First-principles data

compound & symmetry & method & result \\
\hline
Li3Ti4O8 & R-3m & r²SCAN & plasmonic quality −ε1/ε2 at 633 nm 0.23; reflectance at 633 nm 36 %; mean ε2 of the transitions between bands from 800 to 2500 nm 13.9; mean absorption of a small sphere in water from 700 to 1350 nm 14.77 μm² per μm³; mean absorption of a small sphere in water from 400 to 700 nm 10.8 μm² per μm³ \\
Nb$_8$V & #139 & r²SCAN & plasmonic quality −ε1/ε2 at 633 nm 0.23; reflectance at 633 nm 59 %; contrast of the reflectance between polarisations at 633 nm 1 points; redness a* less yellowness b* 0.0 \\